At the r²SCAN+rVV10 level, polar o-HfO₂ with 3.12% of the cations replaced by Ba and 1.56% of the O sites left vacant as compensation (single-domain (001) epitaxial film at -3% in-plane biaxial strain, single Hf₃₁BaO₆₃ SQS, 1 ∥ long axis, 3 ∥ polarization defined relative to the fluorite phase) (remark: functionals disagree widely) shows a clamped-ion piezoelectric coefficient e33 of 0.63 C m⁻² and an internal-strain term of e33 of -1.23 C m⁻².
At the r²SCAN+rVV10 level, polar orthorhombic HfO₂ (space group Pca2_1) with 6.25% of the cations replaced by Y and 6.25% by Nb (fully relaxed, one Hf₂₈Y₂Nb₂O₆₄ special quasirandom structure (SQS), single-domain, x_1 along the long axis and x_3 along P, with P referenced to fluorite) shows a clamped-ion piezoelectric coefficient e33 of 0.63 C m⁻², an internal-strain term of e33 of -2.08 C m⁻² and an unrelaxed-ion elastic constant C33 of 448 GPa.
At the r²SCAN+rVV10 level, polar orthorhombic (Pca21) ZrO₂ with Ti on 18.8% of the cation sites (fully relaxed, one Zr₂₆Ti₆O₆₄ special quasirandom structure (SQS), single-domain, x_1 along the long axis and x_3 along P, with P referenced to fluorite) (remark: functionals disagree widely) shows a clamped-ion piezoelectric coefficient e33 of 0.66 C m⁻² and an internal-strain term of e33 of -4.19 C m⁻².
At the r²SCAN+rVV10 level, AlN (wurtzite), Ca content 16.7% and Ge content 16.7% of cation sites (σ = 0, monodomain, single SQS configuration, Al₃₂Ca₈Ge₈N₄₈) shows a clamped-ion piezoelectric coefficient e33 of -0.50 C m⁻², an internal-strain term of e33 of 1.65 C m⁻² and an unrelaxed-ion elastic constant C33 of 409 GPa.
According to r²SCAN+rVV10, w-AlN:Gd with Gd at 16.7% of cation sites ((0001) film, -1% biaxial strain, one Al₄₀Gd₈N₄₈ SQS, single-domain) has a clamped-ion piezoelectric coefficient e33 of -0.59 C m⁻², an internal-strain term of e33 of 1.98 C m⁻² and an unrelaxed-ion elastic constant C33 of 424 GPa.
At the r²SCAN+rVV10 level, AlN (wurtzite), Mg content 16.7% and Hf content 16.7% of cation sites ((0001) film, +1% biaxial strain, one Al₃₂Mg₈Hf₈N₄₈ SQS, single-domain) shows a clamped-ion piezoelectric coefficient e33 of -0.38 C m⁻², an internal-strain term of e33 of 3.10 C m⁻² and an unrelaxed-ion elastic constant C33 of 382 GPa.
According to r²SCAN+rVV10, polar orthorhombic (space group No. 29) ZrO₂ with Ge on 6.25% of cation sites and uncompensated V_O on 3.12% of the O sublattice (fully relaxed, one Zr₃₀Ge₂O₆₂ special quasirandom structure (SQS), single-domain, x_1 along the long axis and x_3 along P, with P referenced to fluorite) (remark: functionals disagree widely) has a clamped-ion piezoelectric coefficient e33 of 0.64 C m⁻² and an internal-strain term of e33 of -2.57 C m⁻².
According to r²SCAN+rVV10, O-deficient orthorhombic Pca2_1 HfO₂ with uncompensated vacancies on 3.12% of the O sites (Hf₃₂O₆₂ cell, single-domain (111) film at 0% equibiaxial strain, index 1 for the long axis and 3 for the direction of polarization with respect to fluorite) has a clamped-ion piezoelectric coefficient e33 of 0.62 C m⁻², an internal-strain term of e33 of -2.28 C m⁻² and an unrelaxed-ion elastic constant C33 of 438 GPa.